According to PBE, the (100) surface of Y2Si3N4O3 (P-421m) (11.5 Å film) has a specific surface energy of 2.40 J m-2.